DFT results

Task: estimate the r²SCAN result for Ga substituting for Ti in cubic SrTiO3 (Pm-3m) (1 in 8).
Answer: substitution energy E$_{sub}$ 6.08 eV

Q: What does PET-OMat-S+D3(BJ) (machine-learned potential) give for Pt3 S8 Sn1 (P-3m1)?
A: The second-order elastic constant C$_{44}$ is 30.93 GPa and the ν$_{VRH}$ is 0.224.

Task: estimate the HSE06@PBE result for C1 Cs1 N1 O1(1 0 0) (Pnma) (11.7 Å slab).
Answer: CBM depth below vacuum 1.13 eV

Task: estimate the PBE+D3(BJ) result for ZrSnTe4 (P-3m1).
Answer: length of lattice vector a 3.999 Å and c-axis length 12.95 Å